First-principles data

α-titanium (space group P6_3/mmc), +3% shear, axes [11-20] and [1-100]
functional: TM
calculated band-gap energy: 0.0 eV
measured: unstrained Ti (P63/mmc): band gap = 0 eV (a metal, no gap)